{"compound": "low quartz (silicon dioxide)", "system": "defect pair of silicon-site carbon and silicon-site zirconium, charge +1, spin 1/2, about C1 symmetry, nucleus: Si with 4 O at 1.61 to 1.62 Å, 3.91 Å from the atom with the most spin", "method": "PBEsol on HSE06 geometries", "remark": "the isotropic part lacks core polarization", "isotropic hyperfine constant a(²⁹Si) [MHz]": 2.15, "axial spin-dipolar term b of the ²⁹Si A-tensor (A∥ = a_iso + 2b) [MHz]": -0.25}
{"compound": "clean Ag(111) single-crystal surface", "system": "ordered monolayer of the carboxylic acid C12H24O2 (R-COOH → RCOO* + ½ H2, R = undecyl)", "method": "r2SCAN+rVV10 on rev-vdW-DF2 geometries", "remark": "not checked against measurements; a small difference, which magnifies errors", "reaction energy ΔEr per molecule inserted into the monolayer (from 3.97 to 4.63 molecules/nm², negative if downhill) [eV]": -1.2, "reaction energy ΔEr per molecule inserted into the monolayer (from 4.63 to 5.56 molecules/nm², negative if downhill) [eV]": -1.8}
{"compound": "dissociation of adsorbed N2H4 into NH2NH* and H* on Rh(211) bearing 1.7 hexafluoroacetylacetonate per nm²", "system": "1.78 nm² cell, hfac: hexafluoroacetylacetonate", "method": "harmonic transition-state theory on RPBE//rev-vdW-DF2", "remark": "the layer rearranges into a higher form than its reference, and a lower one may exist; the layer has a lower arrangement that the search missed; the barrier may be too high, as the path starts above the reactants' lowest state; the search may have missed a lower arrangement of the layer", "log10 kf(200 °C) in s⁻¹": 2.9, "log10 kf(300 °C) in s⁻¹": 4.8, "log10 kf(400 °C) in s⁻¹": 6.1, "log10 of the reverse reaction rate per site in s⁻¹ at unit coverages and 300 °C": 4.5}
{"compound": "a Ga dangling bond (backed by three N) near the interface of HfO2 on GaN(0001)", "system": "0.7 Å into the GaN from interface 1, the Ga face, (0001), of GaN against HfO2, total charge 0, reaction: Ga• + H2 → Ga-H + H", "method": "HSE06", "remark": "one path at one site in one model; not checked against measurements", "total-energy change from separated reactants to separated products [eV]": 1.05}
{"compound": "tetragonal zirconium oxide (ZrO2)", "space_group": "P42/nmc, no. 137", "system": "zirconium-site iron, chemical potentials referenced to the elemental phases", "method": "rev-vdW-DF2 with HSE06 band edges", "remark": "not checked against measurements", "defect formation enthalpy with the Fermi energy at midgap [eV]": 7.17, "q minimizing the formation energy E_f(q) at EF = Eg/2 above the VBM [e]": -1}
{"compound": "the gas-phase ligand exchange Ir(acac)(cod) + AlCl3 → Ir(cod)Cl + Al(acac)Cl2", "system": "acac: acetylacetonate, cod: 1,5-cyclooctadiene", "method": "PBE0-D3(BJ)//ωB97X-D3(BJ)", "remark": "not checked against measurements; a lower saddle may exist", "singlet TS enthalpy at 298 K with respect to the isolated reactants (step 1 of 2) [kJ mol⁻¹]": -17.1}
{"compound": "amorphous oxide of In and Ga in the atomic ratio 3:1", "system": "In atom (bonded to 5 O and 1 H; to 6 O without the defect; 2.07 Å from the defect) at an O vacancy holding one H (charge +1; as H on metal; the missing O was bonded to 4 In; nearest metals In at 2.0 Å, In at 2.2 Å, In at 2.4 Å, In at 2.6 Å and In at 3.3 Å)", "method": "LAK on r2SCAN geometries", "remark": "such values missed their lab check, which had only other elements; a learned potential made the glass", "indium-115 quadrupolar coupling C_Q [MHz]": 175}
{"compound": "tetragonal Nb4N3", "space_group": "I4/mmm, no. 139", "system": "vacancy-mediated platinum diffusion, Nb-site substitutional–vacancy pair, vacancy also on the Nb site", "method": "r2SCAN", "remark": "not checked against measurements", "binding energy of the solute–vacancy pair (positive values mean binding) [eV]": 0.78}
{"compound": "uncovered (111) face of palladium", "system": "adsorbed product of the step MoCl5 → MoCl4* + Cl*, at a coverage of 0.95/nm²", "method": "r2SCAN on r2SCAN+rVV10 geometries", "remark": "may be in another magnetic state; the product may have lower forms", "adsorbate-modified work function [eV]": 5.45}
{"compound": "diamond cubic Si", "space_group": "Fd-3m", "system": "S on Si's site next to interstitial O, net spin 0 μB at charge +2 and 1 μB at charge +1", "method": "r2SCAN", "remark": "such barriers missed their lab check, and real ones can be far lower", "classical hole capture barrier at charge +1 from the configuration coordinate diagram [eV]": 0.00, "Marcus activation energy for hole capture by the defect in charge state +1 [eV]": 0.00}
{"compound": "F2 on GaN(0001) terminated by a 3:1 mix of NH2 and NH3 on the top Ga atoms", "system": "adsorbed as the whole molecule, 0.95 per square nanometre", "method": "r2SCAN+rVV10", "remark": "the slab has an unscreened polarization field; at best metastable, as a reacted form is lower in r2SCAN+rVV10", "net QTAIM charge of the adsorbate [e]": -0.08, "adsorption-induced vacuum level shift [eV]": 0.25}
{"compound": "the aqueous cleavage of the Si-H bond of Si(SiH3)3-H (a cluster model of silicon) by HF", "system": "no further explicit waters, etchant at 1 mol/L, direct path with no adduct", "method": "DLPNO-CCSD(T)/CBS//B3LYP-D4 plus ωB97M-V/SMD solvation", "remark": "this method missed its lab check; the change with temperature is unreliable", "log10(k_Eyring/s⁻¹) per bond at 80 °C with 1 mol/L etchant": -16.2}